Q: What does LAK give for the neutral point defect V_Pb (site 2 of 2) in Pb3ZrTi2O9 (space group Pmm2) (vs. pure elements, 30 atoms/cell) (remark: doubtful: it includes the strain energy of another functional's geometry)?
A: The E_form is 4.7 eV.

Task: estimate the SevenNet-0 (machine-learned potential) result for the neutral point defect V_Al (site 3 of 3) in ordered In0.5Al1.5O3 (space group R3) (vs. pure elements, 40 atoms/cell).
Answer: E_form 10.7 eV

Task: estimate the DFT (PBE) result for a neutral Ge vacancy (4-fold site) in SnSi4C3Ge2 (space group P3m1) (30-atom cell, from the pure elements).
Answer: E_form 0.2 eV

Task: estimate the DFT (PBEsol) result for a neutral La vacancy in LaGaO3 (space group Imma) (30-atom cell, from the pure elements).
Answer: E_form 12.8 eV

Q: What does r2SCAN meta-GGA give for the neutral point defect V_N (site 1 of 6) in ordered YIn0.5Ga0.5AlN3 (space group P1) (vs. pure elements, 36 atoms/cell) (remark: doubtful: it includes the strain energy of another functional's geometry)?
A: The E_form is 4.0 eV.

Task: estimate the SevenNet-0 (machine-learned potential) result for the neutral point defect V_Si (next to 1 Co and 5 Pt) in CoPt3Si4 (space group Pm) (vs. pure elements, 32 atoms/cell).
Answer: E_form 1.1 eV

Q: What does DFT-LDA give for a neutral Zr vacancy in ZrSe3 (space group P21/m) (32-atom cell, Zr-rich) (remark: doubtful: it includes the strain energy of another functional's geometry)?
A: The E_form is 6.8 eV.

Q: What does AM05 give for the neutral point defect H_i in Ru11Rh (space group Amm2) (in the ruthenium-rich limit, using a cell of 36 atoms) (remark: doubtful: it includes the strain energy of another functional's geometry)?
A: The E_form is 0.0 eV.

Q: What does DFT (PBEsol) give for a neutral Ge-on-Si antisite (next to 4 Si) in GeSi2 (space group Imm2) (30-atom cell, Si-rich)?
A: The E_form is 0.0 eV.

Q: What does MACE-MPA-0+D3(BJ) (machine-learned potential) give for the neutral point defect In_i in ordered InSe0.5S0.5 (space group P-3m1) (vs. pure elements, 32 atoms/cell)?
A: The E_form is 0.2 eV.

Task: estimate the DFT (PBEsol) result for a neutral Co vacancy in fluorite-type CoSi2 (space group Fm-3m) (24-atom cell, Co-rich) (remark: doubtful: it includes the strain energy of another functional's geometry).
Answer: E_form 2.8 eV

Q: What does r2SCAN meta-GGA give for the neutral point defect In_i in ordered Ga0.25In0.75N (space group P-43m) (vs. pure elements, 32 atoms/cell)?
A: The E_form is 6.0 eV.